DFT results

RbLi2SeCl in I4mm was studied in r2SCAN+rVV10 shifted to the HSE06 gap, where its long-wavelength refractive index equals 1.82, its optical dielectric constant equals 3.31, its refractive index at a wavelength of 589 nm equals 1.87, its long-wavelength refractive-index anisotropy equals 0.007, its birefringence value (Δn) at λ = 589 nm equals 0.012 and its Abbe number equals 24. Cl<sub>2</sub>Co<sub>3</sub>O<sub>10</sub>Se<sub>4</sub> in C2/m, monoclinic was studied in r2SCAN+U shifted to the HSE06 gap, where its long-wavelength refractive index equals 1.92, its optical dielectric constant equals 3.70, its refractive index at a wavelength of 589 nm equals 1.97, its long-wavelength refractive-index anisotropy equals 0.181, its birefringence value (Δn) at λ = 589 nm equals 0.203 and its Abbe number equals 30. Within r2SCAN shifted to the HSE06 gap, InO<sub>6</sub>SbZn<sub>2</sub> in R3, rhombohedral is found to have a long-wavelength refractive index of 1.97, an optical dielectric constant of 3.89, a refractive index at a wavelength of 589 nm of 2.02, a long-wavelength refractive-index anisotropy of 0.033, a birefringence value (Δn) at λ = 589 nm of 0.033 and an Abbe number of 29. Mn<sub>5</sub>O<sub>13</sub>Sr<sub>5</sub> in P4/m, tetragonal was studied in r2SCAN+U shifted to the HSE06 gap, where its long-wavelength refractive index equals 2.39, its optical dielectric constant equals 5.72, its refractive index at a wavelength of 589 nm equals 2.94, its long-wavelength refractive-index anisotropy equals 0.256, its birefringence value (Δn) at λ = 589 nm equals 1.101 and its E<sub>onset</sub> (direct absorption, α = 1/μm) equals 2.03 eV. Within r2SCAN+rVV10 shifted to the HSE06 gap, Br<sub>6</sub>RbTl<sub>3</sub> in P2<sub>1</sub>/c, monoclinic is found to have a long-wavelength refractive index of 2.09, an optical dielectric constant of 4.38, a refractive index at a wavelength of 589 nm of 2.29, a long-wavelength refractive-index anisotropy of 0.095, a birefringence value (Δn) at λ = 589 nm of 0.238 and an E<sub>onset</sub> (direct absorption, α = 1/μm) of 2.38 eV. Within r2SCAN+U shifted to the HSE06 gap, CrH<sub>6</sub>O<sub>6</sub>Rb<sub>3</sub> in R-3c, rhombohedral is found to have a long-wavelength refractive index of 1.60, an optical dielectric constant of 2.57, a refractive index at a wavelength of 589 nm of 1.62, a long-wavelength refractive-index anisotropy of 0.042, a birefringence value (Δn) at λ = 589 nm of 0.045 and an Abbe number of 47. Within r2SCAN+rVV10 shifted to the HSE06 gap, RbK2Bi in P-6m2 is found to have a long-wavelength refractive index of 2.80, an optical dielectric constant of 7.85, a refractive index at a wavelength of 589 nm of 2.58, a long-wavelength refractive-index anisotropy of 0.193, a birefringence value (Δn) at λ = 589 nm of 0.511 and an E<sub>onset</sub> (direct absorption, α = 1/μm) of 0.62 eV. Within r2SCAN shifted to the HSE06 gap, LiLa2CuO2S2 in P-4m2 is found to have a long-wavelength refractive index of 2.31, an optical dielectric constant of 5.35, a refractive index at a wavelength of 589 nm of 2.41, a long-wavelength refractive-index anisotropy of 0.073, a birefringence value (Δn) at λ = 589 nm of 0.094 and an Abbe number of 17. Mn2TiV3(PO4)6 in P1 was studied in r2SCAN+U shifted to the HSE06 gap, where its long-wavelength refractive index equals 1.83, its optical dielectric constant equals 3.36, its refractive index at a wavelength of 589 nm equals 1.81, its long-wavelength refractive-index anisotropy equals 0.058, its birefringence value (Δn) at λ = 589 nm equals 0.134 and its E<sub>onset</sub> (direct absorption, α = 1/μm) equals 1.80 eV. Within r2SCAN shifted to the HSE06 gap, MoO<sub>9</sub>Sc<sub>2</sub>Sr<sub>3</sub> in C2/m, monoclinic is found to have a long-wavelength refractive index of 2.16, an optical dielectric constant of 4.66, a refractive index at a wavelength of 589 nm of 2.26, a long-wavelength refractive-index anisotropy of 0.006, a birefringence value (Δn) at λ = 589 nm of 0.013 and an Abbe number of 14. Within r2SCAN shifted to the HSE06 gap, C<sub>2</sub>InO<sub>6</sub>Rb in R-3, rhombohedral is found to have a long-wavelength refractive index of 1.61, an optical dielectric constant of 2.59, a refractive index at a wavelength of 589 nm of 1.62, a long-wavelength refractive-index anisotropy of 0.158, a birefringence value (Δn) at λ = 589 nm of 0.167 and an Abbe number of 56. CCa<sub>4</sub>O<sub>9</sub>Tl<sub>2</sub> in Imm2, orthorhombic was studied in r2SCAN shifted to the HSE06 gap, where its long-wavelength refractive index equals 1.99, its optical dielectric constant equals 3.98, its refractive index at a wavelength of 589 nm equals 2.06, its long-wavelength refractive-index anisotropy equals 0.031, its birefringence value (Δn) at λ = 589 nm equals 0.031 and its E<sub>onset</sub> (direct absorption, α = 1/μm) equals 3.83 eV. C<sub>11</sub>H<sub>9</sub>N<sub>3</sub>O<sub>2</sub> in P2<sub>1</sub>, monoclinic was studied in r2SCAN+rVV10 shifted to the HSE06 gap, where its long-wavelength refractive index equals 2.00, its optical dielectric constant equals 3.99, its refractive index at a wavelength of 589 nm equals 2.31, its long-wavelength refractive-index anisotropy equals 0.787, its birefringence value (Δn) at λ = 589 nm equals 1.346 and its E<sub>onset</sub> (direct absorption, α = 1/μm) equals 2.47 eV. Within r2SCAN shifted to the HSE06 gap, Ga4Se3 in Pnnm is found to have a long-wavelength refractive index of 3.26, an optical dielectric constant of 10.6, a refractive index at a wavelength of 589 nm of 3.83, a long-wavelength refractive-index anisotropy of 0.250, a birefringence value (Δn) at λ = 589 nm of 0.431 and an E<sub>onset</sub> (direct absorption, α = 1/μm) of 1.29 eV. Cd<sub>2</sub>GaLiO<sub>4</sub> in I-4, tetragonal was studied in r2SCAN shifted to the HSE06 gap, where its long-wavelength refractive index equals 1.94, its optical dielectric constant equals 3.77, its refractive index at a wavelength of 589 nm equals 2.05, its long-wavelength refractive-index anisotropy equals 0.020, its birefringence value (Δn) at λ = 589 nm equals 0.012 and its E<sub>onset</sub> (direct absorption, α = 1/μm) equals 2.58 eV. Cl<sub>5</sub>In<sub>4</sub>Tl in I4/m, tetragonal was studied in r2SCAN+rVV10 shifted to the HSE06 gap, where its long-wavelength refractive index equals 2.28, its optical dielectric constant equals 5.22, its refractive index at a wavelength of 589 nm equals 2.62, its long-wavelength refractive-index anisotropy equals 0.005, its birefringence value (Δn) at λ = 589 nm equals 0.020 and its E<sub>onset</sub> (direct absorption, α = 1/μm) equals 1.98 eV. Cl<sub>6</sub>K<sub>2</sub>RbU in R3, rhombohedral was studied in r2SCAN+U shifted to the HSE06 gap, where its long-wavelength refractive index equals 1.60, its optical dielectric constant equals 2.56, its refractive index at a wavelength of 589 nm equals 1.63, its long-wavelength refractive-index anisotropy equals 0.004, its birefringence value (Δn) at λ = 589 nm equals 0.004 and its Abbe number equals 21. Within r2SCAN+rVV10 shifted to the HSE06 gap, Cl<sub>4</sub>In<sub>2</sub>NaTl in P2/m, monoclinic is found to have a long-wavelength refractive index of 2.12, an optical dielectric constant of 4.51, a refractive index at a wavelength of 589 nm of 2.35, a long-wavelength refractive-index anisotropy of 0.018, a birefringence value (Δn) at λ = 589 nm of 0.087 and an E<sub>onset</sub> (direct absorption, α = 1/μm) of 2.13 eV. Within r2SCAN shifted to the HSE06 gap, FeRuTe₄ in P2/m, No. 10 is found to have a long-wavelength refractive index of 4.09, an optical dielectric constant of 16.8, a refractive index at a wavelength of 589 nm of 4.97, a long-wavelength refractive-index anisotropy of 0.503, a birefringence value (Δn) at λ = 589 nm of 0.579 and an E<sub>onset</sub> (direct absorption, α = 1/μm) of 1.54 eV. Br<sub>2</sub>Cs<sub>4</sub>FH in P2/m, monoclinic was studied in r2SCAN+rVV10 shifted to the HSE06 gap, where its long-wavelength refractive index equals 1.64, its optical dielectric constant equals 2.70, its refractive index at a wavelength of 589 nm equals 1.67, its long-wavelength refractive-index anisotropy equals 0.018, its birefringence value (Δn) at λ = 589 nm equals 0.020 and its Abbe number equals 33. Within r2SCAN+rVV10 shifted to the HSE06 gap, C<sub>12</sub>H<sub>9</sub>ClN<sub>4</sub>O<sub>3</sub> in Cc, monoclinic is found to have a long-wavelength refractive index of 1.87, an optical dielectric constant of 3.48, a refractive index at a wavelength of 589 nm of 2.01, a long-wavelength refractive-index anisotropy of 0.254, a birefringence value (Δn) at λ = 589 nm of 0.357 and an Abbe number of 4.9. Within r2SCAN+rVV10 shifted to the HSE06 gap, CsPdS<sub>3</sub>U in Cmcm, orthorhombic is found to have a long-wavelength refractive index of 2.96, an optical dielectric constant of 8.76, a refractive index at a wavelength of 589 nm of 2.61, a long-wavelength refractive-index anisotropy of 0.959, a birefringence value (Δn) at λ = 589 nm of 0.701 and an E<sub>onset</sub> (direct absorption, α = 1/μm) of 1.24 eV. F<sub>5</sub>InMn in C2/c, monoclinic was studied in r2SCAN+U shifted to the HSE06 gap, where its long-wavelength refractive index equals 1.48, its optical dielectric constant equals 2.18, its refractive index at a wavelength of 589 nm equals 1.49, its long-wavelength refractive-index anisotropy equals 0.026, its birefringence value (Δn) at λ = 589 nm equals 0.029 and its Abbe number equals 52. HgNiO<sub>6</sub>Os in P312, trigonal was studied in r2SCAN+U shifted to the HSE06 gap, where its long-wavelength refractive index equals 3.51, its optical dielectric constant equals 12.3, its refractive index at a wavelength of 589 nm equals 3.62, its long-wavelength refractive-index anisotropy equals 0.103, its birefringence value (Δn) at λ = 589 nm equals 0.403 and its E<sub>onset</sub> (direct absorption, α = 1/μm) equals 1.20 eV. CaCoO<sub>4</sub>Sr in P-1, triclinic was studied in r2SCAN+U shifted to the HSE06 gap, where its long-wavelength refractive index equals 1.97, its optical dielectric constant equals 3.88, its refractive index at a wavelength of 589 nm equals 2.06, its long-wavelength refractive-index anisotropy equals 0.111, its birefringence value (Δn) at λ = 589 nm equals 0.131 and its Abbe number equals 12. Within r2SCAN+rVV10 shifted to the HSE06 gap, K₂PrErSe₄ in P2/m, No. 10 is found to have a long-wavelength refractive index of 2.29, an optical dielectric constant of 5.25, a refractive index at a wavelength of 589 nm of 2.45, a long-wavelength refractive-index anisotropy of 0.139, a birefringence value (Δn) at λ = 589 nm of 0.195 and an E<sub>onset</sub> (direct absorption, α = 1/μm) of 3.19 eV. Cl<sub>6</sub>ErInPb in P-31c, trigonal was studied in r2SCAN+rVV10 shifted to the HSE06 gap, where its long-wavelength refractive index equals 1.90, its optical dielectric constant equals 3.62, its refractive index at a wavelength of 589 nm equals 1.96, its long-wavelength refractive-index anisotropy equals 0.049, its birefringence value (Δn) at λ = 589 nm equals 0.052 and its Abbe number equals 20. GdLiSe<sub>2</sub> in I4<sub>1</sub>/amd, tetragonal was studied in r2SCAN shifted to the HSE06 gap, where its long-wavelength refractive index equals 2.51, its optical dielectric constant equals 6.32, its refractive index at a wavelength of 589 nm equals 2.73, its long-wavelength refractive-index anisotropy equals 0.027, its birefringence value (Δn) at λ = 589 nm equals 0.047 and its E<sub>onset</sub> (direct absorption, α = 1/μm) equals 2.96 eV. Within r2SCAN shifted to the HSE06 gap, CuO<sub>14</sub>S<sub>2</sub>Tb<sub>2</sub>Te<sub>2</sub> in P-1, triclinic is found to have a long-wavelength refractive index of 1.77, an optical dielectric constant of 3.14, a refractive index at a wavelength of 589 nm of 1.79, a long-wavelength refractive-index anisotropy of 0.084, a birefringence value (Δn) at λ = 589 nm of 0.093 and an Abbe number of 56. NaSrNpBr6 in P-31c was studied in r2SCAN+rVV10 shifted to the HSE06 gap, where its long-wavelength refractive index equals 1.74, its optical dielectric constant equals 3.02, its refractive index at a wavelength of 589 nm equals 1.76, its long-wavelength refractive-index anisotropy equals 0.028, its birefringence value (Δn) at λ = 589 nm equals 0.033 and its Abbe number equals 37. Cs2Se2S in Cmc21 was studied in r2SCAN+rVV10 shifted to the HSE06 gap, where its long-wavelength refractive index equals 2.08, its optical dielectric constant equals 4.32, its refractive index at a wavelength of 589 nm equals 2.31, its long-wavelength refractive-index anisotropy equals 0.375, its birefringence value (Δn) at λ = 589 nm equals 0.513 and its E<sub>onset</sub> (direct absorption, α = 1/μm) equals 2.19 eV. Within r2SCAN shifted to the HSE06 gap, Ce<sub>3</sub>Na<sub>4</sub>NdS<sub>8</sub> in R-3m, rhombohedral is found to have a long-wavelength refractive index of 2.07, an optical dielectric constant of 4.28, a refractive index at a wavelength of 589 nm of 2.13, a long-wavelength refractive-index anisotropy of 0.112, a birefringence value (Δn) at λ = 589 nm of 0.130 and an Abbe number of 21.